Simulation summary

La$_{4}$Co$_{4}$O$_{11}$ [Pm, monoclinic]
functional: r2SCAN+U
enthalpy of formation: -2.5 eV atom⁻¹

Cs$_{2}$CaBrCl$_{3}$ [Cmcm, orthorhombic]
functional: HSEsol
enthalpy of formation: -2.3 eV atom⁻¹